{"formula": "neutral Ge–Si bond hydrolysis in Ge(OH)3–SiH3 (SiGe cluster model) in water", "case": "3 additional explicit water molecules, pure water, associative mechanism", "xc": "r2SCAN-D4/SMD//B3LYP-D4", "remark": "this method missed its lab check; ωB97M-V's barriers for Ge and SiGe are far above those from measured etch rates", "effective activation Gibbs energy at 25 °C (maximum rise above the lowest preceding minimum, reactants included) [kJ/mol]": 159.8, "log₁₀(k_TST/s⁻¹) per bond (pure H₂O, 25 °C)": -15.2}
{"formula": "the aqueous oxidation of the Si-Sn bond of Si(OH)3-SnH3 (a cluster model of SiGeSn) by peracetic acid", "case": "3 further explicit waters, etchant at 1 mol/L, an alternative to the lowest path found, one-step oxidation", "xc": "r2SCAN-D4/SMD//B3LYP-D4", "remark": "this method missed its lab check", "effective activation Gibbs energy at 25 °C (maximum rise above the lowest preceding minimum, reactants included) [kJ/mol]": 83.7}